DFT results

ωB97M-V/SMD//B3LYP-D4 with no outer waters run on [RuF(H2O)5]³⁺ in aqueous solution, S = 1 state in an octahedral environment finished: WBI of the Ru-F bond = 0.79, smallest Ru–O(water) Wiberg bond index (WBI) = 0.41, maximum ruthenium–water bond order (Wiberg) = 0.46
r²SCAN run on one Cl atom replacing one O atom in amorphous In-Zn oxide (In:Zn atomic ratio 5:1), at an O site with original In–O bond lengths of 2.04, 2.11 and 2.15 Å, EF at the CBM, referenced to ½Cl2 and ½O2 (remark: a learned potential made the glass; not checked against measurements; one site in one model; in a larger cell the conduction band may take its electrons; includes a lasting rearrangement of the glass) finished: defect formation energy E^f[X^q] for q = -1 = 4.27 eV
r²SCAN+rVV10 run on unsupported (001) nanosheet comprising 12 cationic layers of orthorhombic Pca21-HfO2, 2 adsorbed H2O per face in a 26 Å² cell, negative face given 1 H⁺ taken from the positive face, polar direction c (remark: the same calculation in HSE06 missed its lab check; sensitive to the arrangement of H; the k-mesh can miss a band edge) finished: bulk-referenced ionization potential of the positively polarized surface = 6.34 eV, E_vac − E_VBM(bulk) at the negative polar surface = 5.03 eV
scalar-relativistic LDA run on an isolated pair of neutral Fe and Cu atoms, lowest electronic state found, spin-unrestricted (remark: unlike r2SCAN's) finished: difference between the numbers of majority- and minority-spin electrons at 0.4 Å = 1, difference between the numbers of majority- and minority-spin electrons at 1.1 Å = 1, difference between the numbers of majority- and minority-spin electrons at 1.2 Å = 1, difference between the numbers of majority- and minority-spin electrons at 1.3 Å = 3, difference between the numbers of majority- and minority-spin electrons at 1.4 Å = 3, difference between the numbers of majority- and minority-spin electrons at 1.5 Å = 3
ωB97M-V/SMD//B3LYP-D4 with no outer waters run on aqueous [Sr(C2H3O2)(H2O)8]⁺, capped square antiprismatic, singlet, ligand bound by 1 carboxyl O; ligand, in any protonation state: acetate finished: Sr charge in Knizia's intrinsic atomic orbital scheme = 1.78 e, intrinsic atomic orbital charge on the acetate ligand = -0.79 e, IAO group charge averaged over the water ligands = 0.00 e, most positive IAO partial charge among the hydrogen atoms = 0.422 e
rev-vdW-DF2 run on loss of CH3* from Al(CH3)* to leave Al* on the Cu(111) facet (remark: this method puts whole depositions too far uphill) finished: ΔEr (each adsorbed species calculated separately) = 1.15 eV
ωB97M-V//r²SCAN+rVV10 run on Si0.5Ge0.5(100), with OH on each dimer's Si and H on its Ge, on alternate sides of the row, (dimethylamino)trimethylsilane adsorbed, surface cell area 1.22 nm² (remark: not checked against measurements; one random arrangement of the alloy) finished: E_ads of the molecule (negative = bound) = -0.83 eV
rev-vdW-DF2 run on substitutional As at the Mo site 0.1 Å below the Mo/Si-terminated (110) surface of tetragonal MoSi2, optimized geometry has As off its nominal site (remark: this method missed its lab check on pure metals; metastable, as the impurity lies lower away from the site) finished: substitutional impurity formation energy (μ_As set by gaseous AsH3 minus 3/2 H2, μ_Mo by bulk solid Mo) = 0.17 eV, segregation energy E_seg with respect to the same type of site at a depth of 4.6 Å (negative if this site is favoured) = -3.94 eV
B3LYP-D4/C-PCM run on the third intermediate in the aqueous cleavage of the Si-O bond of SiF2-O in the ring SiF2O(SiH2O) (a cluster model of strained SiO2) by HF, 3 further explicit waters, etchant at 1 mol/L, associative path; at this point: adduct finished: internuclear distance of the scissile Si–O bond to the leaving group = 2.007 Å
PBEsol ΔSCF on r²SCAN+rVV10 geometries run on pristine NiAl(110), surface Al atom (bonded to 6 Ni and 4 Al, and to O of the adsorbate; 0.1 Å above the adsorbate-free surface's top heavy atom) beside intact adsorbed H2O, adsorbate coverage of 1.08 per nm² (remark: its lab check passed, but had no case like this; its calibration, in a metal, may not carry over) finished: Al 2p3/2 XPS peak position on a Fermi-referenced binding-energy scale calibrated with one measured line = 72.88 eV
GGA-PBEsol run on ruthenium (P63/mmc, no. 194), alternating A- and B-type close-packed steps on the (0001) surface, vicinal (01-16), 7.0 Å terraces, step height 1 ML, no reconstruction, avg. of 2 alternating steps, avg. over Ru sites with CN = 7 for r_cut = 3.15 Å finished: z − z_bulk (z along the outward normal of the vicinal surface) = -0.14 Å, mean bond strain with respect to the bulk crystal = -2.5 %, centroid of the occupied d-projected DOS with respect to EF = -2.55 eV
r²SCAN on r²SCAN+rVV10 geometries run on half-monolayer (2×1) phase of O in triply coordinated sites on Mo(110), N atom (bonded to O, and to 3 Mo of the surface) of intact adsorbed NO, adsorbate coverage of 0.89 per nm² (remark: a bond of the surface opens) finished: initial-state Bader charge of N (no core hole) = -0.60 e, atoms-in-molecules (AIM) charge on N with the core vacancy present and its charge counted = -0.69 e, adsorbate Bader electron gain in the core-hole state (overstates charge transfer) = 0.91
HSE06-D3(BJ)//r²SCAN+rVV10 run on amorphous SiO2 with 4.1 OH per nm², methoxo(methyl)bis(methylcyclopentadienyl)hafnium adsorbed on a full inhibitor layer of butylphosphonic acid (bound by BuPO3H2 + OH* → PC4H10O3* + H2O; 3.4 per nm²), 1.45 nm² cell (remark: not checked against measurements; one patch of a glass that a learned potential made; the slab has a lower form) finished: E_ads of the molecule (negative = bound) = -1.05 eV
PBE0-D3(BJ)//ωB97X-D3(BJ) run on gas-phase dissociation Co(allyl)(CO)3 → Co(CO)3 + allyl (remark: not checked against measurements; the double hybrid and the other functionals disagree) finished: energy required to break the bond at T = 0 K = 2.06 eV
GGA-PBEsol run on PtCu3 (Pm-3m) finished: lattice parameter along the a axis = 3.6669 Å [experiment: a = 3.682 Å (ordered Cu3Au type)]
rev-vdW-DF2 on r²SCAN+rVV10 geometries run on amorphous-phase SrTiO3, reaction Ti-O + H2O → Ti-OH + H-O of one molecule with one Ti-O bond, one typical site, d(Ti–O) = 1.83 Å, ∠Ti–O–X = 90°, 94° and 129° to this bond, attacked Ti coordination 5 O, leaving O coordination 2 Ti + 2 Sr (remark: barely checked against measurements; a learned potential made the glass; other bonds change too; probably about 0.2 eV too low, to judge by coupled cluster on molecules; the search is unsure in glasses with a metal; the attacked bond doesn't fully break) finished: energy of the transition state with respect to the separated reactants (free molecule and glass) = 0.90 eV
r²SCAN run on a-In–Ga–Zn–O with cation ratio In:Ga:Zn = 2:2:1, Zn atom (bonded to 4 O; 3.38 Å from the defect) at interstitial H (charge +1; as a hydroxyl; nearest metals Zn at 2.3 Å, Zn at 2.5 Å, In at 2.7 Å, Ga at 2.9 Å and Ga at 3.0 Å) (remark: not checked against measurements; a learned potential made the glass; includes a lasting rearrangement of the glass; without the cell's charged background, about 0.2 eV higher per unit of positive charge; with the core hole its sign may differ) finished: Zn 1s binding energy shift in the initial-state approximation, relative to the Zn mean in the pristine film = 0.17 eV, initial-state Zn 1s core-level binding energy shift relative to the same atom in the defect-free structure = 0.12 eV
r²SCAN-D4//ωB97X-D3(BJ) run on the gas-phase abstraction AlH(CH3)2 + NH2 → Al(CH3)2 + NH3 (remark: the same calculation in ωB97M-V missed its lab check on activation energies; the saddle lies below the separated products) finished: activation enthalpy at 298 K relative to the separated reactants on the doublet surface = -116.3 kJ/mol
rev-vdW-DF2//r²SCAN+rVV10 run on HfF4(100) with one added HfF4 unit, reaction Hf* + 4 F* + HI(g) → HfF3I(g) + HF(g) at the added Hf atom (originally bonded to 6 F), 1.52 nm² supercell (remark: r2SCAN+rVV10 missed its lab check on which materials etch) finished: overall ΔE per removed atom = 1.75 eV
r²SCAN + T-matrix and Boltzmann transport run on zinc-blende boron phosphide, As substitutional on P (As_{P}), 1 × 10²⁰ neutral defects per cubic centimeter (remark: this method missed its lab check) finished: 300 K lattice thermal conductivity with phonon MFPs boundary-limited to 20 nm = 27.9 W/(m·K), 300 K lattice thermal conductivity with phonon MFPs boundary-limited to 100 nm = 63.3 W/(m·K), 300 K lattice thermal conductivity with phonon MFPs boundary-limited to 1000 nm = 114 W/(m·K)
HSE06 + Boltzmann transport with a constant mean free path run on CsGa7 (R-3m, no. 166), r²SCAN geometry (remark: not checked against measurements) finished: [ρ(B) − ρ(0)]/ρ(0) (orbital, B ⊥ J, mean of three axes, Bλ = 100 T nm) = 2.5 %, [ρ(B) − ρ(0)]/ρ(0) (orbital, B ⊥ J, mean of three axes, Bλ = 1000 T nm) = 82 %, orbital magnetoresistance with field parallel to current (average of three axes, B times mean free path = 100 T nm) = 1.1 %, orbital magnetoresistance with field parallel to current (average of three axes, B times mean free path = 1000 T nm) = 18 %
r²SCAN run on RuAl (Pm-3m), free-standing 2.95 nm thick (110) film, 14 atomic layers, with 7.9 F atoms/nm² adsorbed in an ordered layer on the top face, 300 K, current along [001], by projection on atomic spheres (remark: magnetic here, unlike the bulk, perhaps spuriously; functionals differ widely on its moments) finished: proportion of the total ballistic conductance G_bal in the fluorine adlayer = 0.2 %, relative contribution of atomic layer 1 from the top (aluminum and ruthenium) to the ballistic conductance = 6.8 %, relative contribution of atomic layer 2 from the top (aluminum and ruthenium) to the ballistic conductance = 7.2 %, relative contribution of atomic layer 3 from the top (aluminum and ruthenium) to the ballistic conductance = 6.1 %, relative contribution of atomic layer 4 from the top (aluminum and ruthenium) to the ballistic conductance = 7.5 %, relative contribution of atomic layer 5 from the top (aluminum and ruthenium) to the ballistic conductance = 7.3 %
ωB97X-D3(BJ) run on transition state of the gas-phase protolysis Pt(CH3)2(cod) + HI → Pt(CH3)(cod)I + CH4, singlet path; cod: 1,5-cyclooctadiene finished: forming H–C bond length = 1.48 Å, BO_Mayer(H–C) of the forming bond = 0.32
r²SCAN+rVV10 run on amorphous Si3N4, surface groups: 4.3 NH2/nm² + 4.3 NH/nm², reaction N-[C4H8O]* + Hf(OtBu)4 → N-Hf(OtBu)3* + [C4H8O]OtBu* (Hf(OtBu)4 = tetrakis(tert-butoxo)hafnium) at a full inhibitor layer of butanal (bound by butanal → C4H8O*; 0.9 per nm²), surface cell area 1.16 nm² (remark: not checked against measurements; its edge-sharing tetrahedra may be unusually reactive; one patch of a glass that a learned potential made; the slab has a lower form) finished: reaction energy from the separated reactants to the adsorbed products = 0.08 eV